When the etch step (*Si)2(*SiF)SiF + HF(g) → (*Si)(*SiF)SiF2 + *SiH (HF breaking the Si-Si back bond) on mono-F-terminated Si(100)-(2×1) (one F bonded to each dimer atom) (lateral cell area of 1.18 nm²) is calculated with HSE06-D3(BJ)//r2SCAN+rVV10 (remark: not checked against measurements), the adsorption energy of the unreacted molecule (negative = exothermic) is -0.32 eV and the reaction energy from the separated reactants to the product is -0.56 eV.

We ran RPBE//r2SCAN+rVV10 on the etch step (*O)3Si(OH) + HF(g) → (*O)3SiF + H2O(g) (HF replacing OH, with a neighbouring group of the surface as the proton's relay) on α-quartz SiO2(10-10) with 7.6 vicinal silanols per nm² (1.31 nm² cell) (remark: not checked against measurements) and found that its adsorption energy of the pre-reaction complex (negative if exothermic) is -0.32 eV, its E$_{rxn}$ (non-interacting products minus non-interacting reactants) is -0.04 eV, its reaction energy from separated reactants to adsorbed products is -0.03 eV and its E$_{des}$ of the gaseous product is -0.01 eV.